According to r2SCAN ΔSCF on r2SCAN+rVV10 geometries, a surface Co atom (bonded to 9 Co, and to Zn of the adsorbate; level with the adsorbate-free surface's top heavy atom; one of 3 alike) beside reacted ZnMe2 (split into CH3Zn (on Co) and CH3 (on Co)) on Co(0001) (clean surface) (at a coverage of 1.19/nm²) (remark: its lab check passed, but had no case like this; other products may be lower; about the mean of a spin-split line) has a Co 2p3/2 binding energy shift relative to the substrate peak of -0.04 eV, an initial-state Co 2p3/2 chemical shift referenced to the substrate signal of -0.08 eV and a final-state term of ΔEB(Co 2p3/2) relative to the substrate peak of 0.04 eV.